formula & symmetry & case & theory & remark & result \\
\hline
BaTaO₃ & No. 123 & - & MACE-MPA-0 (machine-learned potential) & - & formation energy -3.0 eV per atom \\
alpha-Co & No. 194 & ε = +2% along [11̄00], all other strain components zero & HSE06 hybrid DFT & doubtful: it relaxed to a cell whose proportions differ from the given one's by over 8% & lowest optical phonon at the zone centre (negative if imaginary) 62.53 cm⁻¹ \\
F & No. 166 & under 6 GPa & rVV10 & - & computed smallest direct gap 1.258 eV \\
Ag2AsPN4 & I-4 & - & vdW-DF3-opt1 & - & formation energy 0.1 eV per atom \\
TaNbCo₃Ni & No. 160 & - & DFT-LDA & - & density of states within about 0.2 eV of the Fermi level 1.302 states/eV per atom \\
SrCaAlNbO₆ & No. 216 & - & r2SCAN meta-GGA & doubtful & hole mass (harmonic mean over directions) 1.161 m_e \\
HfSn3S8 & P2 & - & MS-B86bl & - & formation energy -0.4 eV per atom \\
Zr₂Au₃ & No. 129 & - & GGA-PBEsol & - & elastic constant C33 263.9 GPa; elastic constant C44 71.23 GPa; Poisson's ratio (Hill average) 0.338 \\
Ba2Mn2Ni2Sb3As & C2 & - & GGA-PBEsol & - & volume 22 Å³ per atom \\
Mg₇Se₂Te₅ & No. 160 & shear strain of +3.6% between the [112̄0] and [0001] directions & HSE06 hybrid DFT & - & computed smallest direct gap 2.674 eV; energy relative to the unstrained cell 1.569 meV/atom; shear stress 0.444 GPa \\
ScBiO₃ & No. 9 & -1.5% isotropic strain within the (001) plane & GAM & - & computed smallest direct gap 2.886 eV \\
InGa2AlO6 & R-3 & at 2.5 GPa & r2SCAN meta-GGA & doubtful & lattice thermal conductivity along the c axis at 300 K 7.367 W/(m K) \\